First-principles data

An In atom (bonded to 5 O; 3.13 Å from the defect) at an O vacancy holding one H (charge -1; as H on metal; the missing O was bonded to 4 In; nearest metals In at 1.9 Å, In at 2.2 Å, In at 2.4 Å, In at 2.4 Å and In at 3.4 Å) in am-In2O3 was studied in r²SCAN (remark: not checked against measurements; a learned potential made the glass; it may ionize in a larger cell; metals trap two of the electrons, and in HSE06 such forms are almost never as stable as charge +1; includes a lasting rearrangement of the glass; without the cell's charged background, about 0.2 eV higher per unit of positive charge; with the core hole its sign may differ), where its initial-state In 1s binding energy relative to the average for indium in the defect-free film equals 0.19 eV and its initial-state indium 1s core-electron binding energy minus that of the same atom without the defect equals 0.00 eV.
Sr on Zr's site next to Ta on Zr's site in monoclinic ZrO2 (space group P21/c) (charge -2, spin 1/2, about C1 symmetry, nucleus: Zr with 7 O at 1.99 to 2.32 Å, 3.92 Å from the atom with the most spin) was studied in DD-PBE0 on HSE06 geometries, where its spin-up minus spin-down electron count in the atom's Voronoi cell equals 0.035 electrons.
Within ωB97M-V/SMD//B3LYP-D4, the aqueous oxidation of the Ge-Ge bond of Ge(OGeH3)(GeH3)2-GeH3 (a cluster model of germanium under its native oxide) by H2O2 (one-step oxidation pathway at c_etchant = 1 M, model with 3 additional explicit H₂O) (remark: this method missed its lab check; ωB97M-V's barriers for Ge and SiGe are far above those from measured etch rates) is found to have an electronic part (gas phase) of the Gibbs activation barrier at 25 °C of 55.7 kJ mol⁻¹, a continuum solvation component of the Gibbs free energy barrier at 25 °C of 37.5 kJ mol⁻¹, a ZPE correction to the activation free energy at 25 °C of 0.0 kJ mol⁻¹, a thermal enthalpy part of the Gibbs energy barrier at 25 °C of 0.3 kJ mol⁻¹ and a ΔG‡ − ΔH‡ at 25 °C (entropic term, −TΔS‡) of 55.0 kJ mol⁻¹.
an O vacancy near the interface of SiO2 on the (0001) and (000-1) faces of 4H-SiC (5.2 Å into the amorphous SiO2 from interface 1, the Si face, (0001), of 4H-SiC against SiO2, total charge 0, reaction: Si-Si + NH3 → Si-NH2 + H-Si) was studied in HSE06 (remark: one path at one site in one model; an end point may not be fully relaxed; the path dips below its start; the reactants have a lower arrangement; not checked against measurements), where its relative energy of the initial state (zero: separated neutral site and NH3 gas molecule) equals 0.31 eV.
2H-WS2 (P63/mmc) with F on 6.25% of the S sites (2.3×10²¹ cm⁻³) (bulk layered crystal, periodic array of neutral dopants, at the undoped r2SCAN+rVV10 lattice, site symmetry m, no spin-orbit coupling) was studied in r2SCAN on r2SCAN+rVV10 geometries (remark: not checked against measurements; another form is close in energy, and other methods may prefer it), where its net magnetisation per impurity atom equals 1 μ_B, its F magnetic moment equals 0.05 μ_B and its magnetic moment on the nearest neighbors of F equals 0.76 μ_B.
The recoil ejection of O from the surface of fluorinated rutile SnO2(110), with 4.7 terminal F and 4.7 bridging F per nm² (kick along the outward normal to the O atom, which has 3 O-Sn bonds to the surface and lies 2.02 Å below the highest atom, 1.29 nm² cell at 0 K) was studied in HSE06 on r2SCAN geometries (remark: not checked against measurements), where its unrelaxed removal energy of neutral O (all atoms fixed) equals 6.95 eV.
the first intermediate in the aqueous cleavage of the Si-Si bond of SiH3-SiH3 (a cluster model of silicon) by F⁻ (2 further explicit waters, etchant at 1 mol/L, associative path; at this point: adduct) was studied in ωB97M-V/SMD//B3LYP-D4, where its Si(central)–Si(leaving) Wiberg index equals 0.98, its net atomic charge of the silicon centre from intrinsic atomic orbitals equals 0.55 e, its leaving-silicon IAO charge equals 0.33 e and its Si-F Wiberg bond order (new bond) equals 0.25.
Within PBEsol ΔSCF on r2SCAN+rVV10 geometries, a C atom (in C4H10Ga; bonded to 2 H, C and Ga; one of 2 alike) of the adsorbed product of the step O-H* + GaEt3 → O-GaEt2* + C2H6 on surface-hydroxylated (0001) α-Al2O3 (areal density of bridging OH = 15.3 nm⁻²) (areal coverage of 0.73 per square nanometer) (remark: not checked against measurements; the product may have lower forms) is found to have a core-level C 1s binding-energy shift relative to C bonded to 2 H, C and Ga in gaseous GaEt3 of -1.34 eV.
Within r²SCAN, an O atom (bonded to 2 Ga and 1 Zn; 2.75 Å from the defect) at interstitial H (charge -1; as a hydroxyl; nearest metals Zn at 2.3 Å, Zn at 2.4 Å, Ga at 2.6 Å, Zn at 2.6 Å and In at 3.0 Å) in amorphous In-Ga-Zn oxide (In:Ga:Zn = 1:3:6) (remark: such values missed their lab check; a learned potential made the glass; metals trap two of the electrons, and in HSE06 such forms are almost never as stable as charge +1; includes a lasting rearrangement of the glass) is found to have a ¹⁷O C_Q of 4.83 MHz and a quadrupolar asymmetry parameter η_Q of 0.65.
oxygen vacancy with incorporated nitrogen near the interface between amorphous SiO2 and the amorphous InGaZnO4 beneath it (2.2 Å into the a-InGaZnO4 from interface 2) was studied in HSE06 (remark: one site in one model; a metastable level; the glass itself may hold the carrier; includes a wider rearrangement of the stack; an unsure charge correction; this method missed its lab check), where its E(+2/+1) − E_V, with E_V of amorphous InGaZnO4 equals 1.88 eV.
A Zn atom (bonded to 4 O at 1.96 to 2.07 Å) in amorphous Ga-Zn-O with Ga:Zn = 1:2 (quenched sample no. 7, free of defects) was studied in r2SCAN with semicore states (remark: such values missed their lab check; a learned potential made the glass), where its ⁶⁷Zn quadrupolar coupling constant C_Q equals 21.7 MHz.
Within harmonic transition-state theory on RPBE//rev-vdW-DF2, Ni(CH2CHCH2)2* dissociation to Ni(CH2CHCH2)* and CH2CHCH2* on the Si-terminated NiSi2(111) surface at a precoverage of 7.8 H nm⁻² (simulation cell of 1.15 nm² in the surface plane) (remark: may be too fast, as any rise to the separated fragments isn't counted) is found to have a decadic logarithm of the reactive sticking coefficient at 300 °C in the absence of blocking by the layer of -7.7.
A C atom (in C6H16N2Zr; bonded to 2 H, N and C; one of 2 alike) of the adsorbed product of the step O-H* + O-Zr(NEtMe)3* → (O)2Zr(NEtMe)2* + HNEtMe (earlier: Zr(NEtMe)4 binds at O-H and loses NEtMe as HNEtMe) on amorphous SiO2 surface with OH at an areal density of 4.1 nm⁻² (areal coverage of 0.69 per square nanometer) was studied in r2SCAN on r2SCAN+rVV10 geometries (remark: one small patch, and a learned potential made the glass; the surface is metastable, as it has a lower form; the product may have lower forms), where its net Bader charge of the carbon atom in the ground state equals 0.39 e, its Bader charge of C with the core hole (hole charge included) equals -0.74 e, its Bader electrons gained by the adsorbate upon core-hole creation (overestimates the charge transfer) equals 0.09 and its difference between the highest and lowest initial-state C 1s shifts of like atoms equals 0.28 eV.
Within r²SCAN, a regular N atom near the interface of Si4O5N2 on Si(001) (0.1 Å into the amorphous Si4O5N2 from interface 2, total charge +1, reaction: H in a bond of the channel → H on the interface's N) (remark: one path at one site in one model; the reactants have a lower arrangement; not checked against measurements) is found to have a forward reaction barrier of 1.31 eV and an E_FS − E_IS of -0.52 eV.
Within harmonic transition-state theory on r2SCAN+rVV10//rev-vdW-DF2, the reaction CO2* → CO* + O* on Ir(111) precovered with 3.9 CO per nm² (simulation cell of 1.03 nm² in the surface plane) (remark: the same calculation in rev-vdW-DF2 missed its lab check on clean surfaces' barriers) is found to have a log10 of the forward rate constant in s⁻¹ at 200 °C of 4.3, a log10 of the forward rate constant in s⁻¹ at 300 °C of 5.4, a log10 of the forward rate constant in s⁻¹ at 400 °C of 6.2, a 300 °C reverse rate constant per site at unit coverages, log10(k/s⁻¹) of 0.4 and a decadic logarithm of the reactive sticking coefficient at 300 °C in the absence of blocking by the layer of -6.5.
Within PBEsol ΔSCF on HSE06 geometries, an O atom (bonded to 3 Hf at 2.06 to 2.56 Å and 1 Zn at 2.13 Å; 2.2 Å from the defect's centre; 1.6 Å into the amorphous HfO2 from the interface) at an O vacancy (charge +2; 3.3 Å into the amorphous HfO2 from the interface) in a stack of amorphous HfO2 on amorphous InGaZnO4 (remark: atoms' shifts narrowly missed their lab check; one small model of the interface) is found to have a defect-induced shift in the O 1s binding energy of the same atom of 0.44 eV, an O 1s ΔBE, initial-state part (with defect minus without, same atom) of 0.51 eV and an O 1s ΔBE, final-state part (with defect minus without, same atom) of -0.07 eV.